Simulation summary

formula, space group, case, method, result
Cr3Si-type SnMo3, -, "Zr_Mo defect, on 1 of 24 sublattice sites", r2SCAN, unit cell dimension a 5.112 angstrom; average bond length at the dopant site (14 nearest neighbors) 2.995 angstrom; per-atom volume change ΔV/V0 1.068 %
NbTa10, -, "(001)-cut slab, ~7 Å slab cut parallel to the {510} planes of the cubic parent structure", PBEsol, unit cell dimension a 3.287 angstrom; lattice constant b 16.65 angstrom; mean distance to the closest neighbouring atom 2.724 angstrom; thickness excluding van der Waals radii 6.022 angstrom
Ag2Ca3Ba2, #12, -, r2SCAN, "unit cell dimension a 13.10 angstrom; lattice constant b 4.471 angstrom; c-axis lattice parameter 10.20 angstrom; theoretical density 3.729 g/cm^3; mean distance to the closest neighbouring atom 3.233 angstrom; ∠(a, c) of the conventional cell 114.5 °"
SrZnSb2, P4/nmm, -, r2SCAN, unit cell dimension a 4.396 angstrom; c-axis lattice parameter 11.59 angstrom